Simulation summary

Crystal  Space group  Functional  Formation energy [eV/atom]
Al5AuMoW  Pmm2  HSE06  -0.3
Zn5SeTe4  I-4m2  MACE-MPA-0 (machine-learned potential)  -0.5